First-principles data

PBEsol run on YNiAl4Ge2 (R-3m, #166) finished: cell volume per atom = 18.2 Å³ per atom
HSE06 run on YAP (YAlO3), Ba-on-Y substitution, 1 out of 8 finished: calculated largest spacing between adjacent energy levels near the Fermi level = 6.193 eV, calculated HOMO-LUMO gap = 0.264 eV, total spin magnetic moment of the cell = 1 μ_B, maximum atom-resolved spin moment = 0.245 μ_B
HISS run on Ca3Ni4In4, (001) thin film, around 8 Å in thickness, indices relative to the ordered structure's axes finished: calculated electronic band gap = 0.00 eV
PBEsol run on Ga3AlN2P2 (R3m, #160) finished: enthalpy of formation = -0.31 eV atom⁻¹
PBEsol run on AlB2P3 (P3m1, #156), Ge-on-P substitution (site 4 of 6), 1 out of 18 finished: substitutional energy = 1.62 eV
HISS run on ordered Ta0.25Nb0.75W (Pmmm, #47) finished: density of states N(E) averaged over approximately EF ± 0.4 eV = 0.637 states/eV per atom
rev-vdW-DF2 run on Ta2ZnBrCl5 (Cm) (remark: doubtful: the average over energy may be far from the value at the Fermi level itself, and can even change the other way) finished: density of states N(E) averaged over approximately EF ± 0.4 eV = 0.346 states/eV per atom
HSE06+D3 run on P2S7 (P-1, #2), neutral S vacancy defect (site 1 of 7), simulation box of 36 atoms finished: mean outward displacement of first-shell atoms from the defect site = -0.045 Å, largest displacement of a host atom = 0.490 Å